First-principles data

Calculations on monoclinic Ni$_{2}$Cu$_{4}$Sn$_{7}$Sb in Pm, #6 with SOGGA11 (remark: doubtful: it includes the strain energy of another functional's geometry) yield an E$_{mix}$ (ref. NiCu$_{2}$Sn$_{4}$ and NiCu$_{2}$Sb$_{4}$, both R$\bar{3}$m) of 6.694 meV per atom.